crystal; space group; system; functional; third- to second-order force ratio F_3/F_2 in percent at classical thermal displacements; 4ph percentage of the scattering rate of heat-carrying modes; percentage contribution of tunneling to thermal conductivity
BaCaTe2 (barium calcium telluride); R-3m; temperature: 600 K; r2SCAN+rVV10; 29; 18; 5
Ba2TeF2; I4/mmm; temperature: 300 K; r2SCAN+rVV10; 21; 12; 2